Calculated properties

| Crystal | System | Theory | Remark | EB(C 1s) (adsorbate-free surface E_vac = 0, calibrated to one experimental line) [eV] |
|---|---|---|---|---|
| α-cristobalite SiO₂(101) with 4.9 Q³ silanols/nm² | C atom (bonded to 2 H, O and C; one of 4 alike) of intact adsorbed Hf(OEt)4, θ = 0.61 nm⁻² | r²SCAN ΔSCF on r²SCAN+rVV10 geometries | its lab check passed, but had no case like this; at best metastable, as a reacted form is lower | 291.44 |